Simulation summary

r2SCAN+D3(BJ) run on Pt2VSSe5 (space group Cm, #8) finished: mean spacing of the layers = 5.667 Å